Computed values

GGA-PBE run on Mo2TaW3B2P2 (Pm, monoclinic) (remark: doubtful: it includes the strain energy of another functional's geometry) finished: energy of mixing from W3Mo3B2P2 and W3Ta3B2P2 in the Amm2 structure = 8.430 meV/atom